Calculated properties

Calculations on Na2ScF5 [Immm] (P = 6 GPa) with DFT-HSE06 yield a computed lowest direct band-gap energy E_dir of 8.545 eV.

With PET-MAD-S 1.6 (machine-learned potential), we obtain for LaHS2 [P21/m] (-1% uniaxial strain along [100]) a frequency of the lowest Γ-point optical mode (negative values denote imaginary frequencies) of 66.55 cm^-1.

Calculations on Ti3Nb3Al2C4 [P3m1] with DFT-r2SCAN yield a volume of 13.0 Å3/atom.

Calculations on ScCu2AlO4 [P-3m1] with PET-OMat-S (machine-learned potential) yield a bulk modulus B of 145 GPa.

With DFT-r2SCAN, we obtain for Li2ZnBr4 [P-42m] a total (electronic + ionic) dielectric constant of 5.0.

With r²SCAN+rVV10, we obtain for CaPdAlSi2 [I-4m2] a formation enthalpy of -0.66 eV atom⁻¹.

With DFT-HSE06, we obtain for NaSc2NbO6 [R3] a bulk modulus B of 137 GPa.

With DFT (LDA), we obtain for ErPtBi [F-43m] a magnetization M of 0.93 μ_B/atom.

Calculations on Ag2SiSe3 [P21/c] with DFT-r2SCAN yield a volume of 24.4 Å3/atom.

With DFT-HSE06, we obtain for NbCo3Si4 [R3] a frequency of the lowest Γ-point optical mode (negative values denote imaginary frequencies) of 59.33 cm^-1.

With DFT-PBEsol, we obtain for Ga3AlBP5 [R3m] a single-crystal elastic constant C13 of 47.90 GPa, a single-crystal elastic constant C33 of 210.2 GPa, a single-crystal elastic constant C44 of 50.35 GPa, an isotropic Poisson ratio (VRH) of 0.251, a Vickers hardness (empirical model) of 8.396 GPa and a polycrystalline longitudinal elastic wave velocity v_l of 6.806 km/s.

With r²SCAN+SOC, we obtain for TaN [P-62m] a computed energy gap of 0.00 eV. In the lab, it shows a band gap of 0 eV (ε, hexagonal, a metal, no gap).

With r²SCAN+D3(BJ)-ATM, we obtain for Cs2MoF5 [P4/mmm] (remark: not the ground state; doubtful) a reciprocal of the direction-averaged inverse hole effective mass of 2.852 m₀.

With optB88-vdW, we obtain for BaPdZn2 [R-3m] (ε_biax = +3.6% in the (0001) plane) a volume of 25.4 Å3/atom.

Calculations on Ti2Ta2N3 [I4/mmm] with DFT-PBEsol yield an electron-phonon resistivity at 300 K of 34.3 uOhm cm.

With DFT-PBEsol, we obtain for orthorhombic lanthanum indate [Pnma] a computed lowest direct band-gap energy E_dir of 2.878 eV.